Task: estimate the DFT-r2SCAN result for cubic YB₆ (space group Pm3̄m, cubic).
Answer: density 3.73 g/cm3, signed distance to the hull of all other phases (positive above) 15 meV/atom and N(EF) 0.11 per eV per atom
In experiments on it, the density is 3.72 g/cm³ (cubic, theoretical density).

Q: What does DFT-r2SCAN give for cubic Pb₄PtS₃ (space group Pm3̄m, cubic)?
A: The density is 9.25 g/cm3, the signed distance to the hull of all other phases (positive above) is 71 meV/atom, the atomization energy per atom is 3.73 eV/atom and the N(EF) is 0.10 per eV per atom.